DFT results

PBEsol predicts that tetragonal Pt4Pd3Al (I4/mmm, no. 139) has a calculated band gap of 0.0 eV. HSE06 gives tetragonal Sc3VRu4 (P4/mmm, no. 123) a calculated band gap of 0.0 eV. LDA (VWN) gives cubic TaRu3 (Pm-3m, no. 221) a calculated band gap of 0.0 eV. N12 predicts that antifluorite Mg2Si (+2% biaxial strain parallel to (111), zero out-of-plane strain) (remark: doubtful: the gap is so narrow that the bands may be crossed or inverted) has a calculated band gap of 0.0 eV. Experimentally, unstrained Mg2Si (cubic, Fm-3m) has a band gap of 0.77 eV. HISS gives cassiterite (SnO2) (+1.5% biaxial strain parallel to (100), zero out-of-plane strain) a calculated band gap of 4.0 eV. In experiments on unstrained SnO2 (tetragonal, P42/mnm), the band gap is 3.6 eV. TASK gives rhombohedral CdAlAsSe (R3m, no. 160) a calculated band gap of 2.5 eV. DD-RSH-CAM gives orthorhombic Fr2K6Te3Se (Fmm2, no. 42) (using the Fr2Rb6Te3Se cell parameters) a calculated band gap of 3.3 eV. HSE06 predicts that cubic HfTaV4 (F-43m, no. 216) has a calculated band gap of 0.0 eV.